First-principles data

According to r²SCAN, a neutral Fe monovacancy (V(Fe)) in tetragonal Fe2GdGe2 (space group I4/mmm) has a change of the net moment by a vacancy of -2.04 μB.
At the r²SCAN level, a neutral Sn monovacancy (V(Sn)) in tetragonal Sn3AuRb (space group I4mm) shows a change of the net moment by a vacancy of 0.00 μB.
At the r²SCAN level, a neutral Pd monovacancy (V(Pd)) in tetragonal BiPd9Ti2 (space group P4/mmm) shows a change of the net moment by a vacancy of 0.00 μB.
According to r²SCAN, a neutral Ga monovacancy (V(Ga)) in gallium mononitride has a change of the net moment by a vacancy of 3 μB.
According to r²SCAN, a neutral N monovacancy (V(N)) in orthorhombic FeZr3N (space group Cmcm) has a change of the net moment by a vacancy of 0.01 μB.
At the r²SCAN level, a neutral O monovacancy (V(O)) in orthorhombic TiHf2O6 (space group Pbcn) shows a change of the net moment by a vacancy of 0.00 μB.
According to HSE06, a neutral O monovacancy (V(O)) in monoclinic ditin trioxide (space group P2_1/c) has a change of the net moment by a vacancy of 0.00 μB.
According to PBEsol, a neutral Tb monovacancy (V(Tb)) in monoclinic HgIr2Tb2 (space group C2/c) (remark: 4f moments left out) has a change of the net moment by a vacancy of 0.00 μB.